DFT results

## hexagonal magnesium molybdenum nitride (MgMoN2) (P63/mmc), Au_Mg defect, 1 in 8
HSE06 results
remark: doubtful: it includes the strain energy of another functional's geometry
substitution energy: 7.5 eV

## Sc3InS (R-3m), Ge substituting for In, 1 in 7
PBEsol results
substitution energy: 0.4 eV

## cubic silver bismuth antimonide (Ag4BiSb) (F-43m), Si_Bi defect, 1 in 4
PET-OMat-S (machine-learned potential) results
substitution energy: 1.0 eV

## ZrNbW4 (F-43m), Ta substituting for Zr, 1 in 4
PET-MAD-S 1.6 (machine-learned potential) results
substitution energy: 0.3 eV

## AgCd2AlS4 (I-42m), Ge substituting for Al, 1 in 4
vdW-DF2 results
remark: doubtful: it includes the strain energy of another functional's geometry
substitution energy: 3.2 eV

## tetragonal intermetallic TaMo4 (I4/mmm), Nb_Mo defect (8-fold site), 1 in 20
PET-OMat-S (machine-learned potential) results
substitution energy: -0.2 eV

## orthorhombic barium mercury tin sulfide (BaHgSnS4) (Ama2), K_Ba defect, 1 in 4
rev-vdW-DF2 results
remark: doubtful: it includes the strain energy of another functional's geometry
substitution energy: 3.6 eV

## tetragonal calcium iron iridium phosphide (CaFeIrP2) (I-4m2), Sb_P defect, 1 in 10
r²SCAN+SOC results
remark: doubtful: the cells may differ in a second way, such as a distortion that only some of them made, so their differences needn't come from the stated change
substitution energy: 1.7 eV